PBE gives MgZnO2 (space group Cmmm) (remark: doubtful) a one-third of the trace of the high-frequency dielectric tensor of 3.563.

PBE predicts that tetragonal LaOCl (space group P4/nmm, #129) has a one-third of the trace of the high-frequency dielectric tensor of 4.296, a static refractive index n(0) averaged over directions of 2.073 and a refractive index difference n_e − n_o of -0.062.

PBEsol gives TiGe₂O₆ (space group C222, #21) a one-third of the trace of the high-frequency dielectric tensor of 2.958 and a static refractive index n(0) averaged over directions of 1.720.

PBE predicts that ordered SrZr₀.₅Ti₀.₅O₃ (space group Fm3̄m, #225) has a one-third of the trace of the high-frequency dielectric tensor of 5.311, a static refractive index n(0) averaged over directions of 2.305 and a refractive index difference n_e − n_o of 0.000.

PBEsol predicts that Y₃BiO₄S₂ (space group Amm2, #38) has a one-third of the trace of the high-frequency dielectric tensor of 6.737 and a static refractive index n(0) averaged over directions of 2.595.

PBEsol gives scheelite-type AgReO₄ a one-third of the trace of the high-frequency dielectric tensor of 5.334 and a static refractive index n(0) averaged over directions of 2.309.

PBE predicts that SnSi₂Ge₃ (space group Imm2, #44) (remark: doubtful) has a one-third of the trace of the high-frequency dielectric tensor of 18.66 and a static refractive index n(0) averaged over directions of 4.320.

LDA predicts that Li₃PS₄ (space group I4̄2m, #121) has a one-third of the trace of the high-frequency dielectric tensor of 4.508, a static refractive index n(0) averaged over directions of 2.123 and a refractive index difference n_e − n_o of 0.059.

PBEsol predicts that Na₂Zn₃Te₄ (space group P4̄3m, #215) (remark: doubtful) has a one-third of the trace of the high-frequency dielectric tensor of 8.017.

PBE+D2 predicts that elpasolite K₂LiAlF₆ has a one-third of the trace of the high-frequency dielectric tensor of 2.054, a static refractive index n(0) averaged over directions of 1.433 and a refractive index difference n_e − n_o of 0.000. In experiments on K2LiAlF6 (phase not stated), the refractive index is 1.39 (at 589 nm, least principal value).

PBEsol gives SnGe₂N₄ (space group Pm, #6) (remark: doubtful) a one-third of the trace of the high-frequency dielectric tensor of 5.970 and a static refractive index n(0) averaged over directions of 2.443.

PBEsol predicts that ordered Na₀.₇₅Li₀.₂₅S (space group P6̄m2, #187) (remark: doubtful) has a one-third of the trace of the high-frequency dielectric tensor of 4.450 and a static refractive index n(0) averaged over directions of 2.109.